Calculations on a Cl_{S}-C_{S} pair in 2H-molybdenum disulphide (2H polytype, at the measured lattice, charge 0, C3v symmetry, atom: the defect's C, with 3 Mo as neighbours) with DFT (r2SCAN) yield an on-site IFC along the stiffest principal axis (rest of the lattice fixed) of 15.7 eV/Å², a self-force constant along the middle principal axis with the rest of the lattice frozen of 15.3 eV/Å² and a lowest eigenvalue of the single-atom Hessian (all other atoms frozen) of 14.2 eV/Å².

Calculations on a N_{B}-Be_{B} pair in h-boron nitride (at the measured lattice, charge +1, Cs symmetry, atom: the defect's N, with 3 N as neighbours) with DFT (r2SCAN) yield an on-site IFC along the stiffest principal axis (rest of the lattice fixed) of 70.8 eV/Å², a self-force constant along the middle principal axis with the rest of the lattice frozen of 57.7 eV/Å² and a lowest eigenvalue of the single-atom Hessian (all other atoms frozen) of 19.3 eV/Å².

With DFT (r2SCAN), we obtain for an Oᵢ-Hᵢ pair in C-type yttria (charge +1, C1 symmetry, atom: the defect's O, with 1 O and 3 Y as neighbours) (remark: the structure may be metastable in r2SCAN) an on-site IFC along the stiffest principal axis (rest of the lattice fixed) of 25.7 eV/Å², a self-force constant along the middle principal axis with the rest of the lattice frozen of 15.9 eV/Å² and a lowest eigenvalue of the single-atom Hessian (all other atoms frozen) of 5.70 eV/Å².

With DFT (r2SCAN), we obtain for the point defect Cl_{C} in 4H-silicon carbide (4H polytype, charge 0, Cs symmetry, atom: the defect's Cl, with 4 Si as neighbours) an on-site IFC along the stiffest principal axis (rest of the lattice fixed) of 11.5 eV/Å², a self-force constant along the middle principal axis with the rest of the lattice frozen of 10.4 eV/Å² and a lowest eigenvalue of the single-atom Hessian (all other atoms frozen) of 7.33 eV/Å².

Calculations on a N_{Ge}-C_{Ge} pair in diamond-cubic germanium (at the measured lattice, charge -1, C3v symmetry, atom: the defect's C, with 3 Ge as neighbours) with DFT (r2SCAN) (remark: a nearby empty level may soften the modes too much; the cell may be too small) yield an on-site IFC along the stiffest principal axis (rest of the lattice fixed) of 18.3 eV/Å², a self-force constant along the middle principal axis with the rest of the lattice frozen of 18.3 eV/Å² and a lowest eigenvalue of the single-atom Hessian (all other atoms frozen) of 2.89 eV/Å².

With DFT (r2SCAN), we obtain for Be on Ga's site next to Si on Ga's site in beta-Ga2O3 in C2/m (charge 0, at a 4-fold site of Ga, C1 symmetry, atom: the defect's Si, with 4 O as neighbours) an on-site IFC along the stiffest principal axis (rest of the lattice fixed) of 44.4 eV/Å², a self-force constant along the middle principal axis with the rest of the lattice frozen of 40.8 eV/Å² and a lowest eigenvalue of the single-atom Hessian (all other atoms frozen) of 35.3 eV/Å².

With DFT (r2SCAN), we obtain for interstitial H next to interstitial H in zinc-blende AlAs in F-43m (charge 0, nearly D2d symmetry, atom: one of the defect's two H, with 1 H as neighbours) an on-site IFC along the stiffest principal axis (rest of the lattice fixed) of 29.4 eV/Å², a self-force constant along the middle principal axis with the rest of the lattice frozen of 1.62 eV/Å², a lowest eigenvalue of the single-atom Hessian (all other atoms frozen) of 0.35 eV/Å² and a harmonic zero-point energy difference (H minus D) of 55 meV.

With DFT (r2SCAN), we obtain for a Nᵢ-Al_{Ga} pair in α-gallium(III) nitride (charge 0, C1 symmetry, atom: the defect's N, with 1 N, 1 Al and 1 Ga as neighbours) an on-site IFC along the stiffest principal axis (rest of the lattice fixed) of 49.1 eV/Å², a self-force constant along the middle principal axis with the rest of the lattice frozen of 23.8 eV/Å² and a lowest eigenvalue of the single-atom Hessian (all other atoms frozen) of 3.51 eV/Å².

With DFT (r2SCAN), we obtain for a Zr_{La}-N_{O} pair in A-lanthana (charge +3, at a 4-fold site of O, C1 symmetry, atom: the defect's N, with 1 O, 1 Zr and 3 La as neighbours) an on-site IFC along the stiffest principal axis (rest of the lattice fixed) of 34.4 eV/Å², a self-force constant along the middle principal axis with the rest of the lattice frozen of 6.89 eV/Å² and a lowest eigenvalue of the single-atom Hessian (all other atoms frozen) of 4.12 eV/Å².